Compound & Space group & Case & Method & Remark & Result \\
\hline
tin antimonide (SnSb) & P$\bar{3}$m1 & - & r²SCAN+rVV10 & - & formation energy 0.0 eV atom⁻¹ \\
Ni$_{2}$Pt$_{3}$ & Cmmm & - & r²SCAN & - & mean atomic volume 14 Å³/atom \\
copper(I) tetrathiophosphate (Cu$_{3}$PS$_{4}$) & I$\bar{4}$2m & treated as non-magnetic & r²SCAN+rVV10 & - & formation energy -0.4 eV atom⁻¹ \\
MnFeSiO$_{4}$ & Pnma & - & r²SCAN & - & formation energy -2.2 eV atom⁻¹ \\
InTaF$_{3}$ & Cmm2 & - & r²SCAN & - & mean atomic volume 19 Å³/atom \\
MgMnGe & P4/nmm & - & r²SCAN & - & stabilisation energy of non-collinear magnetic order with respect to the lowest-energy collinear order 23.8 meV per magnetic atom; noncollinear stabilization energy with the crystal structure held fixed 19.3 meV per magnetic atom; noncoplanar energy gain ΔE vs. the lowest collinear or coplanar spin arrangement 0.0 meV per magnetic atom; energy gain of the lowest magnetic state found (collinear or noncollinear) over the trial's own order 23.8 meV per magnetic atom; angle between the closest noncollinear magnetic moments 119 deg; net magnetization per magnetic atom after relaxation of the spin directions 1.74 Bohr magnetons \\
K5SiN3 & P21/m & - & r²SCAN & the magnetic order is undecided & largest atomic magnetic moment 0.18 Bohr magnetons; E(lowest non-FM order) − E(FM) -3 meV per magnetic atom \\
CaY$_{2}$H$_{6}$ & Immm & - & r²SCAN & - & shear modulus 50 GPa; Young modulus 121 GPa \\
AlHTe & P2$_{1}$/c & - & r²SCAN+rVV10 & - & theoretical E$_{g}$^dir 2.16 eV \\
GeS$_{4}$ & P2$_{1}$/c & - & r²SCAN+rVV10 & - & formation energy -0.2 eV atom⁻¹ \\
Ga$_{3}$O$_{4}$ & Pnnm & - & r²SCAN & - & net magnetization 0.0 Bohr magnetons per atom \\
Ca$_{3}$Co$_{2}$O$_{5}$ & Amm2 & - & r²SCAN+U & - & mean atomic volume 13 Å³/atom \\